With r2SCAN+rVV10, we obtain for a shorted capacitor of polar (Pca21) Hf0.5Zr0.5O2 (001) on Ti-ended TiN(111) and under RuAl(110) (8 cation planes thick, ordered alloy, rock-salt TiN and CsCl-type RuAl strained to fit the film, abrupt single-domain model, polarization counted from cubic fluorite, polarized away from the top interface, at the interface that the polarization points toward) (remark: not checked against measurements; the film became distorted at an interface; the film reconstructed here) an areal density of contacts between zirconium in the film and titanium in the electrode of 13.9 per nm², a minimum Zr(film)–Ti(electrode) interatomic distance d_min of 2.89 Å and an average Zr–Ti contact length (Zr in the film, Ti in the electrode) of 3.38 Å.